* amorphous InGaZnO4 with a low mass density of 5.53 g cm⁻³, O atom (neighbours Ga at 1.81 Å (which has 4 O), Zn at 1.92 Å (4 O), In at 2.17 Å (4 O); 3.32 Å from the defect) at an O vacancy (charge 0; the missing O was bonded to 2 In and 1 Ga; nearest metals In at 1.5 Å, Ga at 1.7 Å, In at 2.5 Å, Zn at 3.2 Å and In at 3.5 Å), broadened by 1 eV, energy scale aligned to the experimental peak of ZnO: LAK with a full core hole on r²SCAN geometries (remark: such values missed their lab check; a learned potential made the glass) O K-edge onset energy (σ = 0.25 Mb) 532.06 eV, O K-edge XAS intensity-weighted average energy (IWAE, 528–548 eV) 538.79 eV, O K-edge XANES peak energy (peak 1 of 3) 533.3 eV, O K-edge absorption peak energy (2nd of 3 peaks) 538.5 eV, O K-edge XANES peak position (peak 3 of 3) 543.0 eV
* amorphous In-Ga-Zn-O (In:Ga:Zn = 3:1:1), O atom (of a hydroxyl; neighbours In at 2.27 Å (which has 6 O), In at 2.28 Å (6 O), In at 2.62 Å (6 O); H at 0.972 Å; 0.97 Å from the defect) at interstitial H (charge +1; as a hydroxyl; nearest metals In at 2.6 Å, In at 2.6 Å, In at 3.0 Å, Ga at 3.2 Å and In at 3.8 Å), broadened by 1 eV, energy scale aligned to the experimental peak of ZnO: LAK with a full core hole on r²SCAN geometries (remark: such values missed their lab check; a learned potential made the glass) O K-edge onset energy (σ = 0.25 Mb) 533.00 eV, O K-edge XAS intensity-weighted average energy (IWAE, 528–548 eV) 538.70 eV, O K-edge XANES peak energy (peak 1 of 2) 535.0 eV, O K-edge absorption peak energy (2nd of 2 peaks) 538.8 eV
* amorphous In-Ga-Zn-O (In:Ga:Zn = 2:2:1), random O atom, in the absence of defects: r²SCAN with a full core hole (remark: such values missed their lab check; a learned potential made the glass) mean E_onset at the O K edge (4 sites bonded to 1 In + 2 Ga, threshold 0.25 Mb, broadening 1 eV, calibrated to expt. ZnO peak) 532.38 eV, 6-site average of the K-shell photoabsorption threshold Eth of O in a coordination environment of 1 In, 1 Ga and 1 Zn (0.25 Mb crossing, 1 eV smearing, calibrated to the experimental ZnO peak position) 531.72 eV, normalized first moment of the O K-edge absorption spectrum over 528–548 eV (1 eV broadening, calibrated to the measured ZnO peak, 32-site average) 538.44 eV, O K-edge absorption centroid (528–548 eV, 1 eV broadening, calibrated to the measured ZnO peak, minimum over 32 sites) 537.93 eV, O K-edge XANES centroid energy (max. of 32 sites, range 528–548 eV, broadening 1 eV, calibrated to the expt. ZnO peak) 538.83 eV, 1σ scatter in the centre of gravity of the oxygen K-edge absorption among 32 sites 0.24 eV
* amorphous In-Ga-Zn oxide (In:Ga:Zn = 5:1:6), O atom (of a hydroxyl; neighbours In at 2.15 Å (which has 5 O), In at 2.20 Å (6 O), Zn at 2.27 Å (5 O); H at 0.973 Å; 0.97 Å from the defect) at interstitial H (charge +1; as a hydroxyl; nearest metals Zn at 2.3 Å, In at 2.4 Å, In at 2.5 Å, Zn at 2.6 Å and In at 3.0 Å), 1 eV broadening, energy scale calibrated to ZnO's measured peak: LAK with a full core hole on r²SCAN geometries (remark: such values missed their lab check; a learned potential made the glass) O K-edge onset energy (σ = 0.25 Mb) 533.64 eV, O K-edge XAS intensity-weighted average energy (IWAE, 528–548 eV) 539.14 eV, O K-edge XANES peak energy (peak 1 of 2) 536.4 eV, O K-edge absorption peak energy (2nd of 2 peaks) 538.9 eV
* a-In-Zn-O (cation ratio In:Zn = 1:3), O atom (neighbours In at 2.13 Å (which has 6 O), In at 2.15 Å (6 O), In at 2.16 Å (6 O), Zn at 2.28 Å (3 O); 3.62 Å from the defect) at an O vacancy (charge 0; the missing O was bonded to 1 In and 3 Zn; nearest metals Zn at 1.7 Å, Zn at 1.9 Å, In at 2.2 Å, Zn at 2.4 Å and Zn at 3.1 Å), broadened by 1 eV, energy scale aligned to the experimental peak of ZnO: LAK with a full core hole on r²SCAN geometries (remark: such values missed their lab check; a learned potential made the glass; it may ionize in a larger cell) O K-edge onset energy (σ = 0.25 Mb) 531.53 eV, O K-edge XAS intensity-weighted average energy (IWAE, 528–548 eV) 538.17 eV, O K-edge XANES peak energy (peak 1 of 3) 534.0 eV, O K-edge absorption peak energy (2nd of 3 peaks) 538.1 eV, O K-edge XANES peak position (peak 3 of 3) 545.2 eV
* amorphous In-Ga-Zn-O (In:Ga:Zn = 10:1:1), O atom (neighbours Ga at 1.86 Å (which has 4 O), In at 2.15 Å (6 O), In at 2.20 Å (6 O), In at 2.32 Å (7 O)), pristine, quenched model 1, 1 eV broadening, energies calibrated against the measured ZnO peak: r²SCAN with a full core hole (remark: such values missed their lab check; a learned potential made the glass) O K-edge onset energy (σ = 0.25 Mb) 532.20 eV, O K-edge XAS intensity-weighted average energy (IWAE, 528–548 eV) 538.60 eV, O K-edge XANES peak energy (peak 1 of 2) 533.7 eV, O K-edge absorption peak energy (2nd of 2 peaks) 538.5 eV
* amorphous In-Ga-Zn-O (In:Ga:Zn = 1:2:1), O atom (neighbours Ga at 1.82 Å (which has 4 O), In at 2.06 Å (4 O), In at 2.24 Å (5 O); 3.21 Å from the defect) at an O vacancy (charge +2; the missing O was bonded to 2 Ga and 1 Zn; nearest metals Zn at 2.1 Å, Ga at 2.7 Å, Ga at 2.9 Å, Ga at 3.3 Å and Ga at 3.3 Å), broadened by 1 eV, energy scale aligned to the experimental peak of ZnO: r²SCAN with a full core hole (remark: such values missed their lab check; a learned potential made the glass; includes a lasting rearrangement of the glass) O K-edge onset energy (σ = 0.25 Mb) 531.59 eV, O K-edge XAS intensity-weighted average energy (IWAE, 528–548 eV) 538.51 eV, O K-edge XANES peak energy (peak 1 of 4) 532.8 eV, O K-edge absorption peak energy (2nd of 4 peaks) 535.5 eV, O K-edge XANES peak position (peak 3 of 4) 537.2 eV, E_peak (O K-edge XAS, peak 4 of 4) 546.1 eV
* amorphous In-Ga-Zn-O (In:Ga:Zn = 1:3:6), O atom (neighbours Zn at 1.91 Å (which has 4 O), Zn at 1.96 Å (4 O), Zn at 1.97 Å (4 O), Zn at 2.09 Å (5 O)), pristine, quenched model 4, 1 eV broadening, energies calibrated against the measured ZnO peak: LAK with a full core hole on r²SCAN geometries (remark: such values missed their lab check; a learned potential made the glass) O K-edge onset energy (σ = 0.25 Mb) 532.09 eV, O K-edge XAS intensity-weighted average energy (IWAE, 528–548 eV) 538.41 eV, O K-edge XANES peak energy (peak 1 of 2) 536.1 eV, O K-edge absorption peak energy (2nd of 2 peaks) 541.4 eV